MgLu2SiO6 (I4/m)
functional: HSE06
density: 8.314 g/cm³
mean distance to the nearest neighbour: 1.891 Å
lattice constant a: 5.189 Å
lattice constant c: 7.393 Å
mean distance from the Lu site to its 12 nearest neighbours: 2.618 Å

MgTl2SnS4 (I-42m)
functional: PBEsol
hole mass (harmonic mean over directions): 0.507 m_e
shear modulus (Hill average): 14.06 GPa
Young's modulus (Hill average): 36.86 GPa
elastic constant C11: 53.02 GPa
elastic constant C12: 16.22 GPa
elastic constant C13: 17.33 GPa

CaHfSi2O7 (C2)
functional: PBEsol
formation energy: -3.17 eV/atom

SnCdHg3S5 (R3m)
functional: PBEsol
remark: without LO-TO splitting
highest zone-center phonon frequency: 275 cm-1